trigonal Hf2ZrBC2 (P3m1, #156), +2% uniaxial deformation along [0001]; DFT (PBEsol); density of states within about 0.2 eV of the Fermi energy 0.231 states/eV per atom
rhombohedral BAlP2 (R3m, #160); PET-OMat-S (machine-learned potential); mean atomic volume 16 Å3/atom
rhombohedral ScAlO3 (R-3c, #167), at 20 GPa; r2SCAN meta-GGA; effective mass of electrons 2.22 m_e
monoclinic Mg3Zn2Se5 (C2/m, #12); DFT (PBEsol); enthalpy of formation -0.9 eV atom⁻¹